First-principles data

ωB97M-V//ωB97X-D3(BJ) gives the gas-phase protolysis Pt(MeCp)(CH3)F2 + HF → Pt(MeCp)F3 + CH4 (remark: this method missed its lab check on transition metals' reaction enthalpies) a reaction enthalpy at 298 K of 56.0 kJ/mol, a Gibbs energy of reaction at 100 °C and 1 bar of 56.8 kJ/mol, a Gibbs energy of reaction at 200 °C and 1 bar of 57.2 kJ/mol, a Gibbs energy of reaction at 300 °C and 1 bar of 57.8 kJ/mol and a Gibbs energy of reaction at 400 °C and 1 bar of 58.6 kJ/mol. r2SCAN-D4//ωB97X-D3(BJ) gives the gas-phase protonolysis of CpRh(butadiene) by CH3CH2OH, giving Rh(CH2CHCHCH2)(CH3CH2O) and CpH (remark: the same calculation in ωB97M-V missed its lab check on transition metals' reaction enthalpies) a reaction enthalpy at 298 K of 156.5 kJ/mol. ωB97M-V//ωB97X-D3(BJ) predicts that the gas-phase abstraction Si(CH3)3(N(CH3)2) + O → Si(CH3)3(N(CH2)(CH3)) + OH has a reaction enthalpy at 298 K of -52.6 kJ/mol, a Gibbs energy of reaction at 100 °C and 1 bar of -64.9 kJ/mol, a Gibbs energy of reaction at 200 °C and 1 bar of -68.6 kJ/mol, a Gibbs energy of reaction at 300 °C and 1 bar of -72.4 kJ/mol and a Gibbs energy of reaction at 400 °C and 1 bar of -76.3 kJ/mol. PBE0-D3(BJ)//ωB97X-D3(BJ) predicts that the insertion channel of the gas-phase SiF2 + SiH(CH3)3 reaction leading to CH3SiH(CH3)SiF2CH3 has a reaction enthalpy at 298 K of -151.3 kJ/mol.